DFT results

crystal  symmetry  functional  calculated density [g/cm³]  energy relative to competing phases [meV per atom]  cohesive energy (E_coh) [eV per atom]  Fermi-level density of states [per eV per atom]  lab value
NbSe₃  Immm, No. 71  r²SCAN+rVV10  6.08  48  4.47  0.28  NbSe3 (monoclinic, Pm): density 6.406 g/cm³